Chlorine at the oxygen position in Br1 H1 K2 O1 [P2_1/m, No. 11] (at the allowed chemical potentials that minimize its formation energy) was studied in r2SCAN with HSE06 band edges, where its formation energy with the Fermi level at midgap equals 2.85 eV.
The (001) surface of CaLa3Au2 [Pmc21] (ending in La over Ca) was studied in r²SCAN, where its workfunction equals 2.65 eV.
Cl on O's site in Li2(OH)I [Pnma] was studied in r2SCAN with HSE06 band edges, where its (1-/1+) CTL above the VBM equals 2.90 eV and its (1-/1+) CTL below the CBM equals 2.55 eV.
Within r2SCAN+rVV10 with HSE06 band edges, phosphorus at the arsenic position in As4 Sr3 [Fdd2, No. 43] (16b site (0.09, 0.5, 0.0), under growth conditions most favorable to the defect) is found to have a formation energy at the VBM for charge state +2 of 0.46 eV and a formation energy at the VBM for charge state 0 of 0.06 eV.
N3 Sc1 Ti2 [Immm, No. 71] was studied in r²SCAN, where its atomic volume equals 10.0 Å^3/atom.
Within HSE, C on O's site next to Lu on Hf's site in monoclinic HfO2 [P21/c] is found to have a metastable acceptor ionization energy (1-/0) of 3.46 eV, a metastable (1-/0) CTL below the CBM of 2.22 eV, a metastable (2-/1-) CTL above the VBM of 3.44 eV, a metastable (2-/1-) CTL below the CBM of 2.24 eV, a metastable (3-/2-) CTL above the VBM of 3.41 eV and a metastable (3-/2-) CTL below the CBM of 2.28 eV.
Cu as a dilute alloying solute in zinc-blende HgSe [F-43m, No. 216] was studied in r2SCAN+rVV10 (remark: it replaces Hg), where its solution energy at the solubility limit equals 0.33 eV and its misfit volume ΔV equals -23.5 Å³ per solute atom.
Al1 Bi1 O6 Sr3(010) surface [P2_1/c, No. 14] (O termination above SrBi, from the bulk band edges) was studied in HSE, where its valence band maximum below the vacuum level equals 3.75 eV.
A nitrogen-site vacancy in C4H2Cl2N4O2 [C2/c, No. 15] (8f (0.15, 0.16, 0.02), at equilibrium with the competing phases the host would decompose into) was studied in r2SCAN+rVV10 with HSE06 band edges (remark: further charges may be stable), where its formation energy with the Fermi level at midgap equals 1.22 eV.
alpha-AlF3(10-10) surface (F termination above AlF, from the bulk band edges) was studied in HSE, where its electron affinity (EA) equals 2.60 eV.
Within r2SCAN+rVV10, Al1 K1 Te2(100) surface [I4/mcm, No. 140] (Te termination above KAl) is found to have a vertical relaxation of surface tellurium (negative towards the centre of the slab) of 0.06 Å.
Si on N's site in C6H4Ag2N8 [Pna21] (site 4a at 0.15 0.28 0.47, in equilibrium with the phases into which the crystal would decompose) was studied in r2SCAN+rVV10 with HSE06 band edges, where its formation energy with the Fermi level at midgap equals 3.58 eV.